K4Sc3UTe8 (space group R-3m, rhombohedral); r2SCAN+rVV10; E_VBM − E_VBM(opposite spin) 1.11 eV; spin splitting between the conduction band edges 0.08 eV
Li2CoP4O12 (space group C2/c); r2SCAN+U; E_VBM − E_VBM(opposite spin) 0.54 eV; spin splitting between the conduction band edges 1.12 eV